Calculated properties

At the DFT (r2SCAN) level, LiGaCl3 in Pnma shows a rigidity modulus of 10.8 GPa, a Young's modulus (Y) of 27.5 GPa, a Poisson ratio (ν) of 0.28, a calculated density of 2.69 g/cm3, a modulus of hydrostatic compression of 20.7 GPa and an elastic anisotropy index Aᵁ of 0.09. According to r2SCAN+rVV10, Sr6Te3SeS2 in C2/m has a rigidity modulus of 27.9 GPa, a Young's modulus (Y) of 68.8 GPa, a Poisson ratio (ν) of 0.23, a calculated density of 4.49 g/cm3, a modulus of hydrostatic compression of 43.0 GPa and an elastic anisotropy index Aᵁ of 0.70.